DFT results

transition-state theory on optB88-vdW//r2SCAN+rVV10 (no better than guessing on published processes) gives the initial uptake of dicarbonyl(cyclopentadienyl)(ethyl)ruthenium after the inhibitor bis(dimethylamino)dimethylsilane (100 Pa; a layer with a one-molecule gap in each cell wherever it stays, which leaves SiOCH with none) on bare Cu(111) versus methylated amorphous SiO2 (a model of SiOCH), with 2.8 Si-CH3 and 1.4 OH per nm² (precursor at 10 Pa) (remark: r2SCAN+rVV10 missed its lab check on sticking probabilities; first steps on ideal surfaces, not a film's selectivity; one patch of a glass that a learned potential made; the limits are for a further step that takes 1 s or no time; the slab may have a lower form; this approach missed its lab check on selectivity; uptake on Cu(111) may be too low) a minimum log10 ratio of the uptake rate on Cu(111) to that on SiOCH at 150 °C of 3.3, a minimum log10 ratio of the uptake rate on Cu(111) to that on SiOCH at 250 °C of 1.6, a minimum log10 ratio of the uptake rate on Cu(111) to that on SiOCH at 350 °C of -0.7, an upper bound of log_10(r_Cu(111)/r_SiOCH), r = uptake rate, at 150 °C of 8.2, an upper bound of log_10(r_Cu(111)/r_SiOCH), r = uptake rate, at 250 °C of 5.6 and an upper bound of log_10(r_Cu(111)/r_SiOCH), r = uptake rate, at 350 °C of 4.0.